compound, system, method, remark, result
"Se-for-anion substituted Pca21 ZrO2, 3.12% of the anion sites", "stress-free, Zr32O62Se2 cell, single domain, axis 1 the long one and 3 along the polarization as counted from fluorite", LDA, not checked against measurements, piezoelectric stress constant e33 -2.20 C m⁻²; piezoelectric stress constant e31 -0.85 C m⁻²; piezoelectric stress constant e32 -2.42 C m⁻²; piezoelectric stress constant e15 -0.19 C m⁻²; piezoelectric stress constant e24 0.61 C m⁻²
Be/Ge co-substituted wurtzite GaN with cation-site fractions of 16.7% Be and 16.7% Ge, "stress-free, one quasi-random Ga32Be8Ge8N48 cell, single domain", HSE06, not checked against measurements, "piezoelectric stress constant e33 0.60 C m⁻²; piezoelectric stress constant e31 -0.28 C m⁻²; piezoelectric stress constant e15 -0.19 C m⁻²; clamped-film piezoelectric coefficient e31,f -0.42 C m⁻²"
polar o-Hf0.5Zr0.5O2 co-doped with cation-site Ga (3.12%) and anion-site F (1.56%), "stress-free, one quasi-random Zr16Hf15GaO63F cell, single domain, axis 1 the long one and 3 along the polarization as counted from fluorite", r2SCAN+rVV10, not checked against measurements, piezoelectric stress constant e33 -1.56 C m⁻²; piezoelectric stress constant e31 -1.84 C m⁻²; piezoelectric stress constant e32 -1.69 C m⁻²; piezoelectric stress constant e15 -0.33 C m⁻²; piezoelectric stress constant e24 0.68 C m⁻²
cation-substituted wurtzite AlN with 25 Mg and 25 Hf atoms per 100 cation sites and the dopants filling whole columns normal to the basal plane, "stress-free, Al24Mg12Hf12N48 cell, single domain", r²SCAN, not checked against measurements, "piezoelectric stress constant e33 2.96 C m⁻²; piezoelectric stress constant e31 -0.81 C m⁻²; piezoelectric stress constant e15 -0.19 C m⁻²; clamped-film piezoelectric coefficient e31,f -2.55 C m⁻²"
polar orthorhombic (Pca21) Hf0.5Zr0.5O2 with Ba on 3.12% of the cation sites and Ta on 6.25% of the cation sites, "stress-free, one quasi-random Zr15Hf14Ta2BaO64 cell, single domain, axis 1 the long one and 3 along the polarization as counted from fluorite", HSE06, not checked against measurements, piezoelectric stress constant e33 -1.44 C m⁻²; piezoelectric stress constant e31 -2.35 C m⁻²; piezoelectric stress constant e32 -1.67 C m⁻²; piezoelectric stress constant e15 -0.30 C m⁻²; piezoelectric stress constant e24 0.70 C m⁻²
"Ca-substituted wurtzite GaN, 18.8% on cation sites, with 6.25% of N sites vacant to compensate", "stress-free, one quasi-random Ga39Ca9N45 cell, single domain", PBEsol, "not checked against measurements; the gap is narrow, which makes responses unsure", "piezoelectric stress constant e33 1.09 C m⁻²; piezoelectric stress constant e31 -0.46 C m⁻²; piezoelectric stress constant e15 -0.33 C m⁻²; clamped-film piezoelectric coefficient e31,f -0.85 C m⁻²"
"Hf0.5Zr0.5O2:(Zn,W) in the polar Pca2₁ phase, on 3.12% and 3.12% of cation sites respectively", "stress-free, one quasi-random Hf15Zr15ZnWO64 cell, single domain, axis 1 the long one and 3 along the polarization as counted from fluorite", r²SCAN, not checked against measurements, piezoelectric stress constant e33 -1.58 C m⁻²; piezoelectric stress constant e31 -2.60 C m⁻²; piezoelectric stress constant e32 -1.85 C m⁻²; piezoelectric stress constant e15 -0.40 C m⁻²; piezoelectric stress constant e24 0.62 C m⁻²
charge-compensated Al/Ti co-doped polar orthorhombic Hf0.5Zr0.5O2 (Pca2_1) with Al on 6.25% and Ti on 3.12% of cation sites and vacancies on 1.56% of O sites, "stress-free, one quasi-random Zr15Hf14Al2TiO63 cell, single domain, axis 1 the long one and 3 along the polarization as counted from fluorite", r²SCAN, not checked against measurements, piezoelectric stress constant e33 -1.54 C m⁻²; piezoelectric stress constant e31 -2.48 C m⁻²; piezoelectric stress constant e32 -1.79 C m⁻²; piezoelectric stress constant e15 -0.36 C m⁻²; piezoelectric stress constant e24 0.91 C m⁻²
"vacancy-compensated, anion-doped Pca2₁ Hf0.5Zr0.5O2 with N on 3.12% of anion sites and 1.56% of O sites empty", "(001) film at -2% biaxial strain, one quasi-random Hf16Zr16O61N2 cell, single domain, axis 1 the long one and 3 along the polarization as counted from fluorite", PBEsol, not checked against measurements; functionals disagree widely, piezoelectric stress constant e33 -0.51 C m⁻²
Co-doped wurtzite ZnO with Co on 16.7% of cation sites, "stress-free, one quasi-random Zn40Co8O48 cell, single domain", HSE06, not checked against measurements; an electronic state is unsure, "piezoelectric stress constant e33 1.11 C m⁻²; piezoelectric stress constant e31 -0.53 C m⁻²; piezoelectric stress constant e15 -0.41 C m⁻²; clamped-film piezoelectric coefficient e31,f -1.08 C m⁻²"
Hf0.25Zr0.75O2 (polar orthorhombic Pca2₁) doped with Mg on 3.12% of the cation sublattice and charge-balanced by vacancies on 1.56% of O sites, "stress-free, one quasi-random Zr24Hf7MgO63 cell, single domain, axis 1 the long one and 3 along the polarization as counted from fluorite", r²SCAN, not checked against measurements, piezoelectric stress constant e33 -1.28 C m⁻²; piezoelectric stress constant e31 -1.78 C m⁻²; piezoelectric stress constant e32 -1.73 C m⁻²; piezoelectric stress constant e15 -0.29 C m⁻²; piezoelectric stress constant e24 0.68 C m⁻²
Ge-alloyed polar Pca2₁ Hf0.75Zr0.25O2 with Ge on 3.12% of cation sites, "stress-free, one quasi-random Hf23Zr8GeO64 cell, single domain, axis 1 the long one and 3 along the polarization as counted from fluorite", r2SCAN+rVV10, not checked against measurements, piezoelectric stress constant e33 -1.56 C m⁻²; piezoelectric stress constant e31 -1.96 C m⁻²; piezoelectric stress constant e32 -1.63 C m⁻²; piezoelectric stress constant e15 -0.33 C m⁻²; piezoelectric stress constant e24 0.69 C m⁻²
Ti-alloyed polar Pca2₁ Hf0.25Zr0.75O2 with Ti on 6.25% of cation sites, "stress-free, one quasi-random Zr23Hf7Ti2O64 cell, single domain, axis 1 the long one and 3 along the polarization as counted from fluorite", r²SCAN, not checked against measurements, piezoelectric stress constant e33 -1.95 C m⁻²; piezoelectric stress constant e31 -3.18 C m⁻²; piezoelectric stress constant e32 -2.41 C m⁻²; piezoelectric stress constant e15 -0.55 C m⁻²; piezoelectric stress constant e24 0.63 C m⁻²
wurtzite ZnO with Li on 4.17% of the cation sites and compensating vacancies on 2.08% of the O sites, "stress-free, one quasi-random Zn46Li2O47 cell, single domain", r²SCAN, not checked against measurements, "piezoelectric stress constant e33 1.22 C m⁻²; piezoelectric stress constant e31 -0.62 C m⁻²; piezoelectric stress constant e15 -0.47 C m⁻²; clamped-film piezoelectric coefficient e31,f -1.25 C m⁻²"
"HfO2 (polar orthorhombic, Pca2_1) with Ca on 3.12% of cation sites and O-site vacancies of which 1.56% of O sites are compensating and 1.56% uncompensated", "stress-free, one quasi-random Hf31CaO62 cell, single domain, axis 1 the long one and 3 along the polarization as counted from fluorite", HSE06, not checked against measurements, piezoelectric stress constant e33 -1.22 C m⁻²; piezoelectric stress constant e31 -1.50 C m⁻²; piezoelectric stress constant e32 -1.28 C m⁻²; piezoelectric stress constant e15 -0.25 C m⁻²; piezoelectric stress constant e24 0.53 C m⁻²
polar orthorhombic (Pca21) ZrO2 with Zn on 6.25% of the cation sites and Mo on 6.25% of the cation sites, "stress-free, one quasi-random Zr28Zn2Mo2O64 cell, single domain, axis 1 the long one and 3 along the polarization as counted from fluorite", PBEsol, not checked against measurements, piezoelectric stress constant e33 -1.77 C m⁻²; piezoelectric stress constant e31 -2.50 C m⁻²; piezoelectric stress constant e32 -2.12 C m⁻²; piezoelectric stress constant e15 -0.32 C m⁻²; piezoelectric stress constant e24 0.85 C m⁻²